Rh2Co2NiPtAl6 (space group Imm2); PET-OMat-S (machine-learned potential); cell volume per atom 12.9 Å^3/atom
AsNbO10Ta2 (space group Amm2); DFT (r2SCAN); theoretical band gap 3.52 eV
MgO3Si, (100) surface slab, roughly 12 angstroms thick, using the ordered phase's crystallographic axes, outermost oxygen atoms replaced by sulfur; DFT (PBEsol); electron affinity 3.43 eV
Li3Pb (space group Fm-3m), V_Li⁰ (next to 4 Li and 4 Pb), 32-site supercell; DFT (r2SCAN); density of states N(E) averaged over approximately E_F ± 0.4 eV 0.324 states/eV per atom